Calculated properties

Task: estimate the result of a mean-field microkinetic model on rev-vdW-DF2 (worse than guessing on published processes) for the NiCl2/HCHO thermal ALD process for Ni on Ni(111) (doses: 10 Pa for 2 s then 100 Pa for 10 s, with 5 s purges) (remark: this model missed its lab check; growth may be false or begin too cold, as the functionals may put it too far downhill; may miss an oxide, with no Hubbard U; saturation is unsure, as dense layers rebuild the surface; no growth of Ni; growth may be false, as a reactant would probably just condense).
Answer: net Ni growth per cycle (100 °C) 0.00 atoms/nm²

Task: estimate the result of a mean-field microkinetic model on r2SCAN+rVV10//rev-vdW-DF2 (worse than guessing on published processes) for thermal ALD of NiSi on Ni/Si-terminated NiSi(010) (axes b < a < c) from Ni(iPr-amd)2, then SiH3Cl (doses: 10 Pa for 2 s then 100 Pa for 10 s, with 5 s purges, iPr-amd: N,N'-diisopropylacetamidinate) (remark: this model missed its lab check; growth from the precursor alone may be false; the precursor already loosens a ligand as it lands; the model has no sink for the precursor's carbon, so any that stays limits growth; saturation is unsure, as dense layers rebuild the surface; no growth of NiSi, with solid SiC favoured; that may be false, as this functional puts deposition too far uphill).
Answer: net Ni growth per cycle (200 °C) 0.00 atoms/nm², net Si growth per cycle (200 °C) 0.00 atoms/nm², net Ni growth per cycle (400 °C) 0.00 atoms/nm² and net Si growth per cycle (400 °C) 0.00 atoms/nm²